Formula & Symmetry & System & experiment & Theory & Remark & Computed E$_{gap}$ [eV] \\
\hline
AgBi3O6 & P2/m & on the lattice of CuBi3O6 & - & r²SCAN & - & 0.86 \\
orthorhombic Pb$_3$CdSTe$_3$ & Amm2 & - & - & PBEsol0 & - & 1.67 \\
L10 NbIr & - & -1.5% uniaxial strain along [100], other dimensions held & unstrained NbIr (phase not stated): band gap 0 eV (a metal, no gap) & HSE06 & - & 0.00 \\
cubic Sr$_2$Pb & Fm$\bar{3}$m & - & - & PBE0 & - & 1.32 \\
V2Ru & P-3m1 & on the lattice of Ta2Ru & - & HSE06 & - & 0.00 \\
orthorhombic TaMo$_2$Pt & Ama2 & - & - & HSE06 & - & 0.00 \\
tetragonal HfTiIn & P4/nmm & on the lattice of HfZrIn & - & HSE06 & - & 0.00 \\
tetragonal CdSiN$_2$ & I$\bar{4}$2d & -0.75% biaxial strain in the (001) plane & - & PBE0 & - & 3.76 \\
trigonal TiNbSnC & P$\bar{3}$m1 & on the lattice of TiNbGaC & - & HSE06 & - & 0.00 \\
rhombohedral ordered Cd$_{0.25}$Hg$_{0.75}$S & R3m & at 0.5 GPa & - & PBEsol & - & 0.00 \\
orthorhombic TaWMo$_2$C$_4$ & Pmm2 & - & - & HSE06 & - & 0.00 \\
K4AuCl3 & Pm-3m & - & - & HSE06 & - & 4.37 \\
NaCuC2 & P4/mmm & +2% biaxial strain in the (110) plane, other dimensions held & - & r2SCANh & - & 1.87 \\
Ag2MgGeTe4 & I-4 & - & - & PBEsol0 & - & 1.77 \\
monoclinic zirconium molybdate & C2/c & - & - & PBEsol & - & 2.94 \\
orthorhombic BaCuSnSb & Cmcm & - & - & rMS-RPBEl & - & 0.00 \\
tetragonal ordered Mo$_{0.5}$W$_{0.5}$O$_2$ & P4/mmm & - & - & LDA & doubtful: a missing or small moment may come from starting with too little spin, or none & 0.00 \\
trigonal Sr$_2$CoZnO$_2$Se$_2$ & P3m1 & -0.5% uniaxial strain along [11-20] & - & LC-ωPBE & not the ground state & 7.35 \\
tetragonal ordered SrW$_{0.5}$Mo$_{0.5}$O$_4$ & I$\bar{4}$ & - & - & HSE06 & - & 5.63 \\
Nb3V3C5N & P4/mmm & - & - & HSE06 & - & 0.00 \\
tetragonal Sb$_2$CrO$_2$Te$_3$ & I4/mmm & - & - & BEEF-vdW & - & 0.00 \\
InGaAlVAs4 & Pm & +2.4% uniaxial strain along [100], other dimensions held & - & r2SCAN0 & - & 2.04 \\
monoclinic W$_3$SiGe$_5$ & C2 & +5.4% shear strain between [001] and [010] & - & optB88-vdW & - & 0.00 \\
TaCu & Pnma & - & - & HSE06 & - & 0.00 \\
TiGaB & P-6m2 & -1% biaxial strain in the (0001) plane & - & PBEsol & - & 0.00 \\
tetragonal LiGeP$_2$ & I$\bar{4}$2d & - & - & PBEsol & - & 0.00 \\
trigonal Cd$_2$MnI$_6$ & P$\bar{3}$1m & on the lattice of Ca2MnI6 & - & LDA & - & 1.10 \\
orthorhombic HfV$_2$Mn & Immm & - & - & AM05 & - & 0.00 \\
tetragonal Sn$_2$Hg$_2$ZnS$_5$ & I$\bar{4}$m2 & - & - & r²SCAN & - & 0.32 \\
orthorhombic ordered CaSe$_{0.8}$Te$_{0.2}$ & Immm & - & - & r²SCAN & - & 2.18 \\
monoclinic Be$_4$Si$_3$CN$_8$ & C2 & - & - & HSE06 & - & 4.91 \\
monoclinic ordered CoPSe$_{0.5}$S$_{0.5}$ & P2$_1$ & - & - & HSE06 & - & 1.84 \\